Computed values

| Formula | Symmetry | Functional | Result |
|---|---|---|---|
| CoIn2SnO6 | R3 | r²SCAN+U | average Bader volume per Co atom 9.7 Å3; average Bader volume per In atom 12.0 Å3; average Bader volume per Sn atom 10.2 Å3; average Bader volume per O atom 12.8 Å3 |
| TiLu2O5 | Cmcm | DFT-r2SCAN | average Bader volume per Lu atom 12.4 Å3; average Bader volume per Ti atom 7.3 Å3; average Bader volume per O atom 15.7 Å3 |
| Li3MnVP2O8F2 | P-1 | r²SCAN+U | average Bader volume per Li atom 3.0 Å3; average Bader volume per Mn atom 9.5 Å3; average Bader volume per V atom 8.1 Å3; average Bader volume per P atom 2.8 Å3; average Bader volume per O atom 15.3 Å3; average Bader volume per F atom 12.9 Å3 |
| MgAgCs2F6 | P4/mmm | DFT-r2SCAN | average Bader volume per Cs atom 29.1 Å3; average Bader volume per Ag atom 14.8 Å3; average Bader volume per Mg atom 4.8 Å3; average Bader volume per F atom 14.0 Å3 |